compound  space group  case  theory  calculated VBM–CBM gap [eV]
C₁₆H₂₀S₂  P-1, no. 2  at 2 GPa  HSE06+D3(BJ)  3.21